Calculated properties

We ran HSE06 on r2SCAN+rVV10 geometries on polar orthorhombic (Pca21) Hf0.5Zr0.5O2 with Eu on 6.25% of the cation sites and compensating vacancies on 1.56% of the O sites (stress-free, one quasi-random Hf15Zr15Eu2O63 cell, uniform polarization reversal through the tetragonal structure) (remark: not checked against measurements; the tetragonal structure is distorted) and found that its ΔEsw (switching barrier) is 49.3 meV per formula unit. When a vacant O site with NH introduced, near the interface of amorphous HfO2 on amorphous SiO2 (1.2 Å into the amorphous HfO2 from interface 1) is calculated with HSE06 hybrid DFT (remark: one site in one model; not checked against measurements), the EB vs. free NH radical, positive if bound, constant charge 0 is 6.88 eV and the energy gained on binding a free NH radical with the Fermi level at the bottom of the amorphous HfO2 conduction band is 6.88 eV. We ran HSE06 hybrid DFT on Ba_Hf-Cu_i in baddeleyite-type hafnium oxide (charge +1, spin 1, about C1 symmetry, nucleus: Hf with 7 O at 2.03 to 2.37 Å, 3.35 Å from the atom with the most spin) (remark: hardly checked against measurements for such a metal; the isotropic part lacks core polarization) and found that its isotropic hyperfine coupling constant of ¹⁷⁷Hf is -11.7 MHz and its dipolar ¹⁷⁷Hf hyperfine coupling constant T (A∥ = a_iso + 2T) is 0.30 MHz. We ran r2SCAN meta-GGA on a Ga atom (with a share of the trapped electrons; neighbours O at 1.92, 1.92 and 2.07 Å; nearest metal Zn at 2.36 Å; 3.43 Å from the defect) at interstitial H (charge -1; as a hydroxyl; nearest metals Ga at 2.4 Å, Zn at 2.5 Å, Zn at 2.5 Å, Ga at 2.8 Å and Ga at 3.0 Å) in amorphous Ga-Zn oxide (Ga:Zn = 1:1) (remark: not checked against measurements; a learned potential made the glass; metals trap two of the electrons; without the cell's charged background, about 0.2 eV higher per unit of positive charge; with the core hole its sign may differ) and found that its initial-state contribution to the Ga 1s binding energy shift from the average over Ga atoms in the defect-free film is -0.12 eV and its change in the atom's initial-state Ga 1s binding energy on introducing the defect is -0.55 eV. When a surface O atom (bonded to Ga, and to Zr of the adsorbate; 0.6 Å below the adsorbate-free surface's top heavy atom) beside the adsorbed product of the step O-H* + O-Zr(NMe2)3* → (O)2Zr(NMe2)2* + HNMe2 (earlier: Zr(NMe2)4 binds at O-H and loses NMe2 as HNMe2) on amorphous InGaZnO4 bearing 6.9 OH groups per square nanometer (coverage 0.86 per nm²) is calculated with r2SCAN on r2SCAN+rVV10 geometries (remark: one small patch, and a learned potential made the glass; the surface is metastable, as it has a lower form; the product may have lower forms), the O Bader charge (ground state) is -1.25 e and the O Bader charge (core-hole state, incl. hole charge) is -0.75 e. When Mn_Si in cubic ruthenium monosilicide in Pm-3m (rich limits set by the pure elements or spontaneous vacancies, ignoring other compounds) is calculated with optB86b-vdW on r2SCAN geometries (remark: not checked against measurements; may not be converged with the cell's size), the solution energy of Mn under Ru-rich conditions, relative to bulk Mn is -0.06 eV and the solution energy of Mn under Si-rich conditions, relative to bulk Mn is 0.55 eV. We ran HSE06 on r2SCAN geometries on an O atom (neighbours Ga at 1.83 Å (which has 4 O), Ga at 1.90 Å (3 O), In at 2.11 Å (5 O); 2.42 Å from the defect) at an O vacancy holding one H (charge +1; as H on metal; the missing O was bonded to 1 In and 2 Ga; nearest metals Ga at 1.7 Å, In at 2.2 Å, Ga at 2.4 Å, In at 3.2 Å and Ga at 3.6 Å) in amorphous oxide of In and Ga in the atomic ratio 1:2 (remark: such values missed their lab check; a learned potential made the glass) and found that its ¹⁷O C_Q is 4.84 MHz and its electric field gradient asymmetry parameter is 0.22. We ran ωB97M-V/SMD//B3LYP-D4 on the aqueous SiH(SiH3)F-H + H2O reaction (Si-H cleavage, Si cluster model) (3 further explicit waters, in pure water, associative path) (remark: this method missed its lab check) and found that its electronic energy of the reactant complex relative to the isolated reactants is -26.3 kJ/mol, its ΔE_elec of TS1 (Si–O formation, 2 H transfers) vs. separated reactants is 19.3 kJ/mol, its electronic energy of the adduct intermediate relative to the separated reactants is 18.9 kJ/mol, its Eel(TS2, Si–H breaking and H transfer) − Eel(separated reactants) is 40.8 kJ/mol and its relative electronic energy of the product complex (separated reactants set to zero) is -84.2 kJ/mol. When Sn on Zn's site with added H near the interface of amorphous Al2O3 on ZnO(11-20) (2.3 Å into the ZnO from interface 1) is calculated with HISS (remark: one site in one model; not checked against measurements), the passivation reaction energy relative to H2 molecules, with the Fermi level at ZnO midgap (negative if exothermic) is -0.73 eV. We ran r2SCAN+rVV10 on a 4-atom Rh cluster on bare RuAl(110) (lowest form found, unreacted with the surface) (remark: this method missed its lab check; a larger cell may hold a lower, longer shape; the program warned about an electronic state; the slab's magnetism may be an artefact) and found that its energy per atom to break the cluster up completely into isolated adatoms on the surface is 0.23 eV and its single-atom removal energy, referenced to an isolated adatom on the surface is 0.15 eV. When Nb diffusion via vacancies in tetragonal Ru2Al3 in I4/mmm (on Al's site, paired with a vacancy of Al) is calculated with optB86b-vdW on r2SCAN geometries (remark: not checked against measurements; a lower, disordered structure isn't counted), the impurity–vacancy binding energy (positive if attractive) is 0.08 eV. When the gas-phase dissociative electron attachment e⁻ + BCl2(OPh) → BCl2 + OPh⁻ is calculated with CCSD(T)//ωB97X-D3(BJ) (remark: not checked against measurements), the thermochemical threshold at 0 K is 2.72 eV.